{"formula": "fluorinated (110) face of rutile-phase SnO2 carrying 9.3 fluorine atoms per square nanometer", "case": "ligand transfer F* + HBr → Br* + HF, which hands Br to a top Sn atom (originally bonded to 5 O and 1 F), 1.29 nm² slab cell", "xc": "r²SCAN+rVV10", "remark": "sensitive to the slab's thickness", "r(Br-Sn) at the TS, bond formed [Å]": 3.11, "r(H-F) at the TS, bond formed [Å]": 1.12, "hydrogen-bromine distance in the transition-state geometry, for the bond that breaks [Å]": 1.68, "fluorine-tin distance in the transition-state geometry, for the bond that breaks [Å]": 2.14, "lower limit of the imaginary vibrational frequency at the transition state [cm-1]": 185}
{"formula": "α-cristobalite SiO2(101) surface with 4.9 single silanol groups per nm²", "case": "band of the N-N stretch of NH2 bonded to N (one mode per cell) at the reacting site after the step O-MoCl4* + N2H4 → O-MoCl3(NHNH2)* + HCl (earlier: MoCl5 binds at O-H and loses Cl as HCl), 1.6 nm² per periodic cell", "xc": "r²SCAN+rVV10", "remark": "such values missed their lab check in r2SCAN+rVV10; the product may have lower forms", "harmonic frequency [cm-1]": 1287, "harmonic wavenumber with deuterium substituted for hydrogen [cm-1]": 1316}
{"formula": "monoclinic ZrO2", "sg": "P2_1/c", "case": "Fe_Zr center, net magnetization 5 μB (q = +1), 4 μB (q = 0)", "xc": "HSE", "remark": "the spin is unsure; the host also self-traps holes; such energies were too low in their lab check", "vertical absorption energy for exciting a valence band electron to the defect at charge +1 [eV]": 2.06}
{"formula": "incoming H atom adsorbed on Ir(111) with 3.9 N per nm² already on the surface", "case": "slab cell with a surface area of 1.03 nm²", "xc": "rev-vdW-DF2", "nearest surface Ir distance from adsorbate H [Å]": 1.60}
{"formula": "otherwise clean InP(111)A-2×2", "case": "reaction C2H5* + H* → C2H6(g) (recombinative desorption) at two bonded surface atoms (In-C2H5 and P-H), in-plane supercell area 1.80 nm²", "xc": "HSE06-D3(BJ)//r²SCAN+rVV10", "remark": "r2SCAN+rVV10 missed its lab check on barriers; a higher saddle may lie on the way", "ΔE‡ [eV]": 1.71, "barrier for the back reaction of the adsorbed products [eV]": 2.22}
{"formula": "hmds⁻-forming DEA pathway of gaseous SiCl3(hmds), e⁻ + SiCl3(hmds) → SiCl3 + hmds⁻", "case": "hmds: bis(trimethylsilyl)amido", "xc": "B2GP-PLYP-D3(BJ)//ωB97X-D3(BJ)", "remark": "not checked against measurements", "thermodynamic energy threshold E_thr at 0 K [eV]": 2.29}
{"formula": "interstitial B in amorphous Ta50N32O18", "case": "geometry-optimized from the largest cavities, site average", "xc": "r²SCAN", "remark": "this method missed its lab check; a learned potential made the glass; the glass settled further at some sites; single hops understate the barrier to diffusion", "energy barrier of the most facile single hop [eV]": 1.22, "solution energy at the saddle point of the lowest-barrier hop, relative to bulk B [eV]": 1.39}
{"formula": "TiN", "sg": "Fm-3m", "case": "W randomly substituted for Ti, 12.0 defects per 100 lattice sites, i.e. 24% of the Ti sublattice", "xc": "GGA-PBEsol", "Fermi-level DOS per atom [states/(eV atom)]": 0.39}
{"formula": "free-standing (-111) slab of monoclinic (P21/c) Hf0.5Zr0.5O2 with 6 cation layers", "case": "Hf and Zr in alternate planes, with 2 H2O taken up on each face, doped with 2 Gd for Hf and 1 O vacancy per 44 Å² cell, dopants in the middle layers", "xc": "one-shot HSE06 on r²SCAN+rVV10 orbitals and geometries", "remark": "not checked against measurements; sensitive to the arrangement of H; the k-mesh can miss a band edge; 4f levels left out", "E_vac − E_VBM at the face with the higher vacuum level before doping [eV]": 7.38, "ionisation energy at the face with the lower vacuum level before doping [eV]": 6.87, "electron affinity on the side that had the higher vacuum level in the undoped film [eV]": 2.37, "electron affinity at the face with the lower vacuum level before doping [eV]": 1.87, "calculated VBM–CBM gap (counting any surface states) [eV]": 5.00}
{"formula": "bare MgO(100) slab", "case": "etch step CF4(g) → CF3 (on 1 Mg and 1 O) + F (on 1 Mg), with the surface's Mg-O parted (CF4 breaking its C-F bond), A_cell = 1.41 nm²", "xc": "r²SCAN+rVV10", "fluorine–carbon separation in the transition state for the bond that breaks [Å]": 1.51, "lower limit of the transition-state imaginary vibrational frequency [cm-1]": 324}
{"formula": "interstitial H near SiO2 on Si-strained Si0.5Ge0.5(001)", "case": "4.0 Å deep in Si0.5Ge0.5 from interface 2, bonded to 2 Si in the +1 charge state and to 1 Si in the -1 state", "xc": "r²SCAN", "remark": "one site in one model; its depth differs with its charge; the same calculation in HSE06 missed its lab check", "E(+1/-1) − E_V, with E_V of Si0.5Ge0.5 [eV]": 0.16}
{"formula": "C at the asymmetric 61.9° grain boundary (1 -5 5)/(-7 -1 1) (Σ17) in fluorite CoSi2", "case": "lowest-energy configuration found, 3.96 solute atoms/nm²", "xc": "RPBE", "remark": "not checked against measurements; a lower structure may exist", "⟨E_seg⟩ per solute atom (from its most stable bulk CoSi2 site, negative if bound) [eV]": -1.22}
{"formula": "dissociation of adsorbed SiH3Cl into adsorbed SiH2Cl and adsorbed H on the Si-terminated (011) surface of PtSi (b < a < c setting) precovered with 5.1 F per nm²", "case": "slab cell with a surface area of 1.58 nm²", "xc": "optB88-vdW//rev-vdW-DF2", "remark": "the same calculation in rev-vdW-DF2 missed its lab check on clean surfaces' barriers; the top lies below the separated reactants or products", "reaction barrier measured from the adsorbed reactant [eV]": 0.55}
{"formula": "NH2NH on the Ru(0001) surface at a hexafluoroacetylacetonate precoverage of 1.3 nm⁻²", "case": "1.59 nm² cell, hfac: hexafluoroacetylacetonate", "xc": "RPBE//rev-vdW-DF2", "remark": "the same calculation in rev-vdW-DF2 missed its lab check on clean surfaces", "formation energy with NH3(g) and H2(g) as reference states [eV]": 0.76}
{"formula": "β-Si3N4(0001) with 6.0 × 10¹⁴ NH2/cm² and 6.0 × 10¹⁴ NH/cm²", "case": "etch step (*N)2(*NH)Si(CH3) + HF(g) → (*N)2(*NH)SiF + CH4(g) (HF replacing CH3), A_cell = 1.50 nm²", "xc": "HSE06-D3(BJ)//r²SCAN+rVV10 with a ωB97M-V cluster correction", "remark": "not checked against measurements", "E_ads of the reactant (negative if bound) [eV]": -0.73, "ΔE (separated reactants → separated products) [eV]": -1.75, "reaction energy from separated reactants to adsorbed products [eV]": -1.90, "E_des of the gaseous product [eV]": 0.15}
{"formula": "reactant complex of the gas-phase oxidative addition NbHCp2 + SiH2Cl2 → NbH(SiH2Cl)Cp2Cl", "case": "triplet spin state", "xc": "PW6B95-D3(BJ)//ωB97X-D3(BJ)", "remark": "not checked against measurements", "enthalpy change from the free reactants at 298 K [kJ/mol]": -22.1}